Simulation summary

Within DFT (r2SCAN), double perovskite Sr$_{2}$YTaO$_{6}$ (at 4 GPa) is found to have a lattice parameter a of 5.769 Å, a b of 5.839 Å, a c-axis lattice parameter of 10.00 Å, a density of 6.516 g/cm^3, a ⟨d$_{NN}$⟩ of 2.113 Å and a d$_{min}$(Sr–first shell) of 2.488 Å.

LiMnSbO (Pmma, No. 51) was studied in DFT (r2SCAN), where its reflectance at 589 nm equals 45.44 %, its refractive index at 589 nm equals 2.552, its extinction coefficient at 589 nm equals 2.469, its refractive index at 193 nm equals 1.539 and its extinction coefficient at 193 nm equals 1.397.

Within hybrid DFT (HSE06), the Ti-Pd-Sn compound Ti$_{6}$PdSn (P$\bar{3}$, No. 147) (remark: doubtful: it includes the strain energy of another functional's geometry) is found to have a heat of formation of -0.35 eV per atom.

Within PET-OMat-S (machine-learned potential), the Cr-Au compound CrAu$_{5}$ (C2/m, No. 12) (uniaxial strain ε = -1% along [001]) is found to have an E$_{strain}$ of 0.447 meV/atom and a uniaxial tensile stress (negative in compression) of -0.797 GPa.

the Pd-Cu compound Pd$_{5}$Cu$_{3}$ (P6$_{3}$/mcm, No. 193) was studied in DFT (r2SCAN), where its atomic volume equals 14.1 Å^3/atom.

C$_{12}$H$_{8}$O$_{4}$S$_{4}$ (C222$_{1}$, No. 20) was studied in HSE06+D3(BJ), where its calculated minimum direct band gap equals 2.601 eV.

Within hybrid DFT (HSE06), K$_{4}$Au$_{2}$PBi (Amm2, No. 38) (remark: doubtful) is found to have a m$_{h}$* (harmonic average over directions) of 1.109 m_e.

the Ru-Ni-Pt-Pd compound RuNi$_{2}$Pt$_{2}$Pd (P4/mmm, No. 123) ((001) plane strained biaxially by -2%) was studied in WC, where its total magnetic moment per atom equals 0.22 μB per atom.

Within SOGGA, NbZnCd2In3 (C2/m) is found to have an electronic density of states near the Fermi level (within about 0.2 eV) of 0.269 states/eV per atom.

GaAl$_{3}$P$_{3}$As (R3m, No. 160) was studied in hybrid DFT (HSE06), where its atomic volume equals 21.1 Å^3/atom.

Within DFT (r2SCAN), Cd$_{2}$Zn$_{4}$S$_{2}$TeSe$_{3}$ (Cm, No. 8) (uniaxial strain ε = -2% along [001]) is found to have a m$_{h}$* (harmonic average over directions) of 0.342 m_e, an E$_{strain}$ of 2.053 meV/atom and a uniaxial tensile stress (negative in compression) of -1.313 GPa.

Within PBEsol+SOC, barium platinum silicide (BaPt$_{3}$Si) (P4/nmm, No. 129) is found to have an electronic density of states near the Fermi level (within about 0.2 eV) of 0.268 states/eV per atom.

Within hybrid DFT (HSE06), Ba2BiBr (R-3m) is found to have an atomic volume of 43.9 Å^3/atom.

Within AK13, sodium silver hafnium telluride (NaAg$_{3}$HfTe$_{4}$) (P$\bar{4}$3m, No. 215) (uniaxial strain ε = +0.8% along [001]) (remark: doubtful) is found to have a conduction-band effective mass of 1.78 m_e.

the La-Ga-Zn-Cd compound La$_{2}$Ga$_{2}$ZnCd (P$\bar{3}$m1, No. 164) was studied in DFT (PBEsol) (remark: without LO-TO splitting), where its top zone-centre optical mode equals 195 1/cm.

CrMo3 (Fm-3m) (at 5 GPa) was studied in DFT (PBEsol), where its polycrystalline Poisson's ratio ν (Hill average) equals 0.307, its longitudinal wave speed c$_{L}$ in a polycrystal equals 6.864 km/s, its speed of sound (shear waves, polycrystal) equals 3.623 km/s and its Debye temperature (elastic) equals 499.2 K.

Within DFT (PBEsol), rubidium scandium telluride (RbScTe$_{2}$) (R$\bar{3}$m, No. 166) is found to have a Hill-averaged shear modulus G$_{H}$ of 19.28 GPa, an isotropic Young's modulus in the Voigt–Reuss–Hill (VRH) scheme of 48.37 GPa, an elastic stiffness c11 of 59.05 GPa, an elastic stiffness c12 of 17.13 GPa and an elastic stiffness c13 of 20.89 GPa.

Within MACE-MPA-0 (machine-learned potential), the Ti-Ta-Al compound Ti$_{2}$TaAl (P4/mmm, No. 123) is found to have a heat of formation of -0.21 eV per atom.

magnesium cadmium zinc telluride (MgCdZn$_{2}$Te$_{4}$) (I$\bar{4}$m2, No. 119) was studied in DFT (r2SCAN), where its electronic density of states near the Fermi level (within about 0.2 eV) equals 0.402 states/eV per atom.

zinc indium selenide (Zn$_{5}$In$_{2}$Se$_{8}$) (I$\bar{4}$m2, No. 119) was studied in SevenNet-0 (machine-learned potential) (remark: without LO-TO splitting), where its top zone-centre optical mode equals 205 1/cm.

Within LDA (VWN), the Au-Ag-In compound AuAg$_{4}$In (Cmmm, No. 65) is found to have a calculated bandgap of 0.00 eV.

Within DFT (PBEsol), orthorhombic CaZrO3 (Pnma) (+2.4% biaxial strain in the (010) plane, other dimensions held) (remark: doubtful: two programs disagree under PBEsol) is found to have an E$_{strain}$ of 17.09 meV/atom.

PdCoNiAuIn$_{6}$ (Pm, No. 6) ((001) plane strained biaxially by -3%) was studied in DFT (PBEsol), where its calculated bandgap equals 0.00 eV.

Cu$_{6}$S$_{5}$Se (C222, No. 21) was studied in DFT (r2SCAN), where its density equals 4.857 g/cm^3, its ⟨d$_{NN}$⟩ equals 2.244 Å, its lattice parameter a equals 5.248 Å, its b equals 15.38 Å, its c-axis lattice parameter equals 5.256 Å and its ⟨d⟩ from the Cu site to its 4 NNs equals 2.257 Å.

CO$_{2}$ (P6$_{2}$22, No. 180) was studied in GW (G₀W₀@r²SCAN), where its calculated minimum direct band gap equals 9.820 eV.

magnesium vanadium fluoride (MgVF$_{6}$) (P4/mmm, No. 123) (67% unlike-species pairs, P4/mmm ordering) was studied in DFT (r2SCAN), where its total magnetic moment per atom equals 0.12 μB per atom.

the Ti-Co-Pt-Zn compound TiCoPtZn (F$\bar{4}$3m, No. 216) (constrained to the TiCoNiZn lattice) was studied in hybrid DFT (HSE06), where its electronic density of states near the Fermi level (within about 0.2 eV) equals 0.225 states/eV per atom, its spin polarization near the Fermi level equals 97.19 %, its Hill-averaged shear modulus G$_{H}$ equals 113.3 GPa, its isotropic Young's modulus in the Voigt–Reuss–Hill (VRH) scheme equals 304.1 GPa, its elastic stiffness c11 equals 392.8 GPa and its elastic stiffness c12 equals 283.1 GPa.

barium cobalt copper nitride (Ba$_{2}$CoCuN$_{2}$) (Pmmm, No. 47) was studied in vdW-DF2, where its electronic density of states near the Fermi level (within about 0.4 eV) equals 0.515 states/eV per atom and its largest atomic spin magnetic moment equals 1.041 Bohr magnetons.

RhCo2Ir2Al5 (P4/mmm) was studied in DFT (r2SCAN), where its total magnetic moment per atom equals 0.07 μB per atom.

hafnium zirconium chromium nitride (Hf$_{2}$ZrCr$_{3}$N$_{6}$) (P$\bar{6}$2m, No. 189) was studied in TPSS (remark: doubtful: the average over energy may be far from the value at the Fermi level itself, and can even change the other way), where its electronic density of states near the Fermi level (within about 0.4 eV) equals 0.669 states/eV per atom.

Within AM05, defect chalcopyrite HgGa$_{2}$Se$_{4}$ (uniaxial strain ε = +1% along [001]) is found to have a conduction-band effective mass of 0.11 m_e.

magnesium cobalt silicide (Mg$_{2}$Co$_{2}$Si$_{3}$) (C2/m, No. 12) was studied in PET-OMat-S (machine-learned potential), where its Hill-averaged shear modulus G$_{H}$ equals 69.74 GPa, its isotropic Young's modulus in the Voigt–Reuss–Hill (VRH) scheme equals 172.0 GPa, its polycrystalline Poisson's ratio ν (Hill average) equals 0.233, its longitudinal wave speed c$_{L}$ in a polycrystal equals 6.866 km/s, its speed of sound (shear waves, polycrystal) equals 4.050 km/s and its Debye temperature (elastic) equals 554.5 K.